First-principles data

According to DFT-r2SCAN, Zn-site Pb (PbZn) in zincblende zinc monosulfide (space group F-43m, No. 216) has a distance from the Pb atom to its nearest neighbour, S (charge +2) of 2.51 Å, a displacement of the Pb atom from the lattice site (charge +2) of 0.06 Å, a distance from the Pb atom to its nearest neighbour, S (charge +1) of 2.60 Å and a displacement of the Pb atom from the lattice site (charge +1) of 0.05 Å.